Calculated properties

Compound & Symmetry & Case & Functional & Remark & Result \\
\hline
In3AsSb2 & Imm2 & (010)-oriented surface, 20.3 Å thick film & revTPSS & - & ionization potential 4.59 eV \\
Al3GaAs4 & P-43m & - & r²SCAN & doubtful: it includes the strain energy of another functional's geometry & formation energy -0.59 eV per atom \\